Formula & Space group & System & Method & Remark & Result \\
\hline
4H-SiC & P63mc & vacancy of C next to a vacancy of C, 4H polytype, charge -2, on the C site with 4 Si at 1.89 Å & DFT-r2SCAN & the vacancy's electrons may be shared out unevenly & Bader charge of Si (one atom 1.0 Å from the defect's centre) 1.09 e; Bader charge of Si (one atom 2.2 Å from the defect's centre) 1.89 e; Bader charge of Si (one atom 2.3 Å from the defect's centre, the lower in value of 2 sorts there) 1.81 e; Bader charge of Si (one atom 2.3 Å from the defect's centre, the higher in value of 2 sorts there) 1.88 e; Bader charge of Si (one atom 2.4 Å from the defect's centre) 1.78 e; Bader charge of C (one atom 2.6 Å from the defect's centre, the lower in value of 2 sorts there) -2.70 e \\
Si(100)-(2×1) surface with every surface dimer terminated by one H per atom & - & etch step (*Ge)2(*GeH)SiF + HF(g) → (*Ge)2SiF2 + *GeH2 (HF breaking the Si-Ge dimer bond; Ge in place of three of the site's Si neighbours), simulation cell with a 1.18 nm² cross-section parallel to the surface & RPBE//r2SCAN+rVV10 & r2SCAN+rVV10 missed its lab check on barriers & activation barrier (from the adsorbed state) 1.39 eV; transition-state energy (relative to the separated reactants) 1.33 eV; reverse barrier 2.17 eV \\
a-InGaZnO (In:Ga:Zn = 2:1:2) & - & In atom (bonded to 5 O; to 6 O without the defect; 3.75 Å from the defect) at an O vacancy holding two H (charge 0; as two H on metals; the missing O was bonded to 2 In, 1 Ga and 1 Zn; nearest metals Zn at 1.9 Å, In at 2.2 Å, Ga at 2.3 Å, In at 2.6 Å and Zn at 3.1 Å) & HSE06 on r2SCAN geometries & such values missed their lab check, which had only other elements; a learned potential made the glass; includes a lasting rearrangement of the glass & quadrupole coupling C_Q of ¹¹⁵In -356 MHz \\
the gas-phase reaction Si(nPr)Cl3 + H2O → Si(nPr)Cl2(OH) + HCl & - & - & CCSD(T)//PBE0-D3(BJ) & - & reaction enthalpy at 298 K -17.2 kJ/mol \\
CF$_{2}$* on rutile SnO$_{2}$(110) fluorinated with 4.7 on-top and 4.7 bridging F per nm² & - & undissociated, 0.78 molecules/nm² & HSE06-D3//r2SCAN+rVV10 & not checked against measurements; depends on the slab's thickness; at best metastable, as a reacted form is lower in r2SCAN+rVV10; a bond of the surface opens & adsorption energy (negative if bound) -0.75 eV \\
free pair of neutral phosphorus and gallium atoms & - & lowest state found, positive when the dipole vector (− to +) points toward Ga & scalar-relativistic r2SCAN & - & dipole moment (0.2 Å apart) 0.13 D; dipole moment (0.25 Å apart) -0.05 D; dipole moment (0.3 Å apart) -3.77 D; dipole moment (0.35 Å apart) -3.82 D; dipole moment (0.4 Å apart) -3.69 D; dipole moment (0.45 Å apart) -0.02 D \\
fluorinated hexagonal wurtzite (P6_3mc) ZnO(10-10) with 11.9 F/nm² & - & reaction Zn* + 2 F* + NMe3(g) → Zn vacancy + ZnF2(NMe3)(g) at a top Zn atom (originally bonded to 4 F and 1 O), simulation cell with a 1.34 nm² cross-section parallel to the surface & RPBE//r2SCAN+rVV10 & not checked against measurements; the surface is metastable, as it has a lower form & overall reaction energy per atom removed 0.78 eV \\
substrate-free HfO$_{2}$ film 6 cation layers thick, cut parallel to the (110) plane of the tetragonal P42/nmc crystal & - & hkl in the 3.6 × 3.6 × 5.2 Å cell setting, O → 2 F substitution at a coverage of 1 per 26 Å² on each surface & r2SCAN+rVV10 & not checked against measurements; it may have no barrier to the lower form; only metastable & effective coordination number in cation layer 1 (counted from the face with the higher vacuum level) 6.1; effective coordination number in cation layer 2 (counted from the face with the higher vacuum level) 7.0; effective coordination number in cation layer 3 (counted from the face with the higher vacuum level) 6.6; effective coordination number in cation layer 4 (counted from the face with the higher vacuum level) 6.7; effective coordination number in cation layer 5 (counted from the face with the higher vacuum level) 7.0; effective coordination number in cation layer 6 (counted from the face with the higher vacuum level) 6.2 \\
isolated neutral Sr–Sr atom pair & - & unrestricted formalism, lowest electronic state obtained & scalar-relativistic r2SCAN & - & expectation value of S² (2.2 Å apart) 2.03; expectation value of S² (2.4 Å apart) 2.07; expectation value of S² (2.6 Å apart) 2.11; expectation value of S² (2.8 Å apart) 2.14; expectation value of S² (3 Å apart) 1.15; expectation value of S² (3.25 Å apart) 1.16 \\
dissociation of MoO$_{2}$H into Mo(O)H and O in the gas phase & - & - & B2GP-PLYP-D3(BJ)//ωB97X-D3(BJ) & not checked against measurements & bond dissociation energy at 0 K 6.73 eV \\
the reaction CH2CCC* → CHCCC* + H* on Ru(0001) & - & - & optB88-vdW//rev-vdW-DF2 & the same calculation in rev-vdW-DF2 missed its lab check & activation barrier from the adsorbed reactant 0.71 eV \\
free pair of neutral lithium and zirconium atoms & - & pair potential normalized to the Coulomb repulsion of the bare nuclei, lowest electronic state obtained & scalar-relativistic r2SCAN & not checked against measurements & screening function (0.1 Å apart) 0.480; screening function (0.125 Å apart) 0.415; screening function (0.15 Å apart) 0.360; screening function (0.2 Å apart) 0.279; screening function (0.25 Å apart) 0.225; screening function (0.3 Å apart) 0.187 \\
oxygen interstitial defect in a-In-Zn-O, In/Zn = 5/1 & - & at a site where it rests at charge 0 as a peroxide ion, with O bonded to Zn at 2.05 Å, In at 2.30 Å, In at 2.37 Å, and O bonded to In at 2.12 Å, In at 2.23 Å, In at 2.39 Å & DFT-r2SCAN & a learned potential made the glass; not checked against measurements, and a related check on crystals missed; the RPA puts such levels lower in energy; one site in one model; in a larger cell the conduction band may take its electrons & transition level below conduction band (0/-2) 0.37 eV \\
polar orthorhombic (Pca21) Hf$_{0.5}$Zr$_{0.5}$O$_{2}$ with Ge on 6.25% of the cation sites & - & (001)-oriented film at +2% biaxial strain, single Hf$_{15}$Zr$_{15}$Ge$_{2}$O$_{64}$ special quasirandom structure & r2SCAN+rVV10 & - & density 7.863 g/cm³; effective polar phonon frequency 271 cm-1 \\
gas-phase reaction SiMe3(OiPr) → SiMe2(OiPr) + Me & - & - & a collision-limit estimate on ωB97M(2)//PBE0-D3(BJ) & not checked against measurements & log10 of an upper bound on the high-pressure rate constant in s⁻¹ (200 °C) -24.8; log10 of an upper bound on the high-pressure rate constant in s⁻¹ (300 °C) -17.2; log10 of an upper bound on the high-pressure rate constant in s⁻¹ (400 °C) -11.9 \\
a (001) superlattice of rock-salt MgO and BeO & - & 2 and 1 cation planes in turn, stress-free, space group Cc, pseudocubic axes a ≤ b & DFT-PBEsol & the same calculation in PBEsol on the r2SCAN+rVV10 structure missed its lab check; the rock-salt cell is probably only metastable; functionals give different forms of the rock-salt cell; functionals give different space groups & optical permittivity along a 3.14; optical permittivity along b 3.16; optical permittivity along c 3.26 \\
N on O's site in amorphous In-Ga-Zn oxide (In:Ga:Zn = 2:2:1) & - & at an O site originally bonded to Zn at 1.91 Å, In at 2.14 Å, In at 2.18 Å, In at 2.25 Å & DFT-r2SCAN & a learned potential made the glass; not checked against measurements, and a related check on crystals missed; the RPA puts such levels lower in energy; one site in one model & transition level below conduction band (+1/-1) 0.53 eV \\
near-interfacial V_O in an amorphous SiO$_{2}$/InGaZnO$_{4}$ bilayer, both layers amorphous & - & 5.9 Å into the amorphous SiO2 from interface 2, total charge 0, reaction: Si-Si + HF → Si-F + H-Si & HISS & one path at one site in one model; not checked against measurements & reverse barrier 2.24 eV \\
Mo(C$_{6}$H$_{6}$)$_{2}$ on clean W(110) & - & undissociated, 0.88 molecules/nm² & r2SCAN+rVV10 & partly dissociated, with a bond stretched by over 18% & deformation energy of the surface 0.63 eV; deformation energy of the adsorbate 7.01 eV; interaction energy of the deformed adsorbate and surface -11.51 eV; nonlocal dispersion term of the adsorption energy -1.30 eV \\
molecular O$_{2}$ interstitial defect in amorphous GaZnO (Ga/Zn = 1/5) & - & next to a cavity, relaxed structure at charge 0: triplet-state O$_{2}$, first O not metal-bound, second O bound to Zn at 2.46 Å, E$_{F}$ = E$_{C}$, O$_{2}$ gas reference & HISS & a learned potential made the glass; not checked against measurements, and a related check on crystals missed; without dispersion; one site in one model & formation energy (charge 0) 0.69 eV \\
the gas-phase dissociative ionization e⁻ + COI2 → CI2⁺ + O + 2 e⁻ & - & - & PBE0-D3(BJ)//ωB97X-D3(BJ) & not checked against measurements & thermochemical threshold energy at 0 K 15.41 eV \\
amorphous AlF3 & - & top Al atom (originally bonded to 5 F) carrying 3 NMe2 (the surface has 3 F fewer), 1.39 nm² cell & r2SCAN+rVV10 & one site of one small amorphous model & Bader charge of the Al atom 2.52 e; total Bader charge of the ligands -2.35 e; outward displacement of the Al atom 0.73 Å; length of the Al atom's shortest bond to the surface 1.78 Å; number of the Al atom's remaining bonds to the surface 1 \\
elemental rhodium (Rh) & No. 225 & vacancy-assisted diffusion of substitutional indium on rhodium sites, path: the lowest for long-range travel & DFT-r2SCAN & the same calculation in PBEsol missed its lab check & lowest principal value of the saddle's elastic dipole less the ground state's orientation average (positive if it expands the crystal) -1.6 eV; middle principal value of the saddle's elastic dipole less the ground state's orientation average (positive if it expands the crystal) 3.1 eV; highest principal value of the saddle's elastic dipole less the ground state's orientation average (positive if it expands the crystal) 14.1 eV \\
Si2ON2 & Cmc21 & F on N's site & DD-RSH-CAM & - & distance from the F atom to its nearest neighbour, Si (charge -2) 1.87 Å; displacement of the F atom from the lattice site (charge -2) 1.93 Å \\